Computed values

Q: What does r²SCAN+rVV10 give for GeSeS (I212121)?
A: The calculated density is 4.03 g/cm³, the formation energy with respect to competing phases is 4 meV per atom and the cohesive energy of the solid is 3.63 eV per atom.
Measurements on GeSeS (β) find a density of 3.6 g/cm³ (after shock compression).

Task: estimate the r²SCANh result for GaNdO₃ (#62).
Answer: calculated density 7.58 g/cm³ and formation energy with respect to competing phases -2 meV per atom
As measured, it has a density of 7.57 g/cm³ (orthorhombic, single crystal).